First-principles data

Ag-doped polar orthorhombic Hf0.5Zr0.5O2 (Pca2₁) with Ag on 6.25% of cation sites and charge-compensating vacancies on 4.69% of O sites, zero stress, single Hf15Zr15Ag2O61 SQS, single domain, axis 1 ∥ long axis, axis 3 ∥ P (fluorite reference) by r2SCAN+rVV10 (remark: not checked against measurements) → piezoelectric coefficient e31 0.39 C/m2, piezoelectric coefficient e32 -1.37 C/m2, piezoelectric coefficient e15 0.22 C/m2, piezoelectric coefficient e24 0.85 C/m2
perovskite SrTiO3/CaTiO3 (001) superlattice, 1/3 layers, relaxed at zero stress, Pmc2₁, referred to pseudocubic axes, a ≤ b by r2SCAN+rVV10 (remark: not checked against measurements) → lattice parameter a 3.839 Å, b-axis lattice constant 3.839 Å, cell parameter along the c axis 3.826 Å, V_cell/Z 56.37 Å^3, average M–X–M angle between connected octahedra 157.6 °, largest absolute difference between a cell angle and 90° 0.5 °
4H-silicon carbide, antisite carbon on the silicon sublattice adjacent to oxygen incorporated on the carbon sublattice, 4H polytype, charge +1, Cs symmetry, local vibrational mode: the 2nd highest of 3, mostly of atoms other than the defect's C and O, in a phonon gap by RPBE at r2SCAN's lattice (remark: its lab check passed, but had no case like this) → ν_harm 698 cm-1
reaction Ni(tmeda)* → Ni* + tmeda* on Al-terminated Ni2Al3(10-11), tmeda: tetramethylethylenediamine by RPBE//rev-vdW-DF2 (remark: this method puts whole depositions too far uphill) → ΔE_r (each adsorbed species calculated separately) 0.31 eV
c-boron nitride, iron incorporated on the boron sublattice, charge -1, spin 2, about D2d symmetry, nucleus: B with 4 N at 1.50 to 1.59 Å, 2.6 Å from the atom with the most spin, mean of 8 alike by HSE06 hybrid DFT → ¹¹B quadrupolar coupling constant C_Q -0.62 MHz, η 0.52, net spin within the atom's Voronoi cell 0.011 electrons, spin-up minus spin-down s occupation in the atom's PAW sphere 0.001 electrons
rhodium silicide (RhSi) (Pnma), tin diffusion by exchange with a vacancy, at a Si lattice site with a paired Si vacancy, cell axes ordered b < a < c by RPBE on r2SCAN geometries (remark: not checked against measurements; activation energies built on it missed their lab check) → diffusion barrier along [010] 1.31 eV, upper bound on the migration barrier for three-dimensional diffusion 2.46 eV, energy of the highest solute–vacancy exchange transition state above the lowest-energy solute–vacancy pair 1.30 eV
bare Si(001) slab with the (2×1) reconstruction, band of the Ge-Si stretch of SiH2 bonded to Cl and Ge (one mode per cell) at the reacting site after the step SiH3Cl(g) → SiH2Cl* + H* (at neighbouring atoms of two dimers in one row (bare Si and bare Ge)), 2.4 nm² per periodic cell by r2SCAN+rVV10 (remark: not checked against measurements; the product may have lower forms) → integrated IR absorption intensity per cell, polarised along the surface normal 0.2 km/mol
orthorhombic tantalum(V) nitride, potassium interstitial, Δμ_i = 0 for all elements, relative to the elemental phases by HSE06 hybrid DFT (remark: a lower state may be missing; not checked against measurements) → formation energy (E_F = E_g/2) 0.34 eV, equilibrium charge state for a mid-gap Fermi level 1 e, ΔE_f(q = +1) with the Fermi energy at the VBM -0.79 eV
clean Rh(111), C atom (bonded to H and 2 C, and to Rh of the surface; one of 3 alike) of intact adsorbed Ru(EtCp)2, adsorption density 1.01 nm⁻² by r2SCAN ΔSCF on r2SCAN+rVV10 geometries (remark: not checked against measurements; partly dissociated, with a bond stretched by over 18%) → core-level C 1s binding-energy shift (relative to C bonded to H, 2 C and Ru in gaseous Ru(EtCp)2, a mean over 3 such atoms, after adding the adsorbate-free surface's work function) -0.53 eV, initial-state part of the C 1s shift (relative to C bonded to H, 2 C and Ru in gaseous Ru(EtCp)2, a mean over 3 such atoms, after adding the adsorbate-free surface's work function) 1.87 eV, final-state (screening) part of the C 1s shift (relative to C bonded to H, 2 C and Ru in gaseous Ru(EtCp)2, a mean over 3 such atoms, after adding the adsorbate-free surface's work function) -2.40 eV
reaction of [Ge(H2O)4]²⁺ with HPO4²⁻ in water to give [Ge(H2PO4)(OH)(H2O)] and 2 H2O, ligand, in any protonation state: phosphate by PBE0-D3(BJ)/SMD//B3LYP-D4 with no outer waters (remark: the same calculation in ωB97M-V/SMD missed its lab check; the method's mean absolute error on like measurements is 10.0 log units) → base-10 logarithm of the binding constant K at 25 °C 31.9
titanium substituted for aluminum at the coincidence-site-lattice (CSL) interface of Al3Sc(111) and Ru(0001), interface of 3:13 surface cells, lattices rotated 16.1° relative to each other, Ru strain components 2.7% and 2.7%, one Al atom per 0.87 nm² replaced by the solute at 1.1 Å from the interface by r2SCAN meta-GGA (remark: not checked against measurements; an idealized interface, with no sites tried inside the Ru) → energy of the segregated solute minus that of the solute on a substitutional site in bulk Al3Sc -0.42 eV
diamond-cubic germanium, substitutional magnesium, at the measured lattice, charge -1, spin 1/2, about Cs symmetry, nucleus: Ge with 3 Ge at 2.42 Å and 1 Mg at 2.57 Å, with the most spin by HSE06 hybrid DFT (remark: not fully relaxed; probably depends on the cell's size; sensitive to the k-mesh; the isotropic part lacks core polarization) → smallest-magnitude principal value of the ⁷³Ge hyperfine tensor -5.63 MHz, intermediate-magnitude principal value of the ⁷³Ge hyperfine tensor -5.86 MHz, ⁷³Ge A-tensor eigenvalue of largest magnitude -44.7 MHz